Computed values

HSE06 hybrid DFT run on near-interface Si dangling-bond defect backed by one N and two C at nitrided SiO2 on 4H-SiC(11-20), 0.6 Å into the 4H-SiC from interface 1, total charge 0, reaction: Si• + HF → Si-F + H (remark: one path at one site in one model; the products have a lower arrangement; not checked against measurements) finished: energy of the final state relative to the neutral dangling bond alone and HF in the gas = -0.19 eV
r2SCAN meta-GGA run on SiO2 on pseudomorphic Si0.75Ge0.25(001) with the in-plane lattice constant of Si, Si dangling bond (backed by two Si and one Ge, a model of the Pb1 centre) near the interface, 1.0 Å into the Si0.75Ge0.25 from interface 1, total charge 0, reaction: Si• + HF → Si-F + H (remark: one path at one site in one model; an end point may not be fully relaxed; not checked against measurements) finished: energy of the final state relative to the neutral dangling bond alone and HF in the gas = 0.41 eV, reaction energy from separated reactants to separated products = 0.49 eV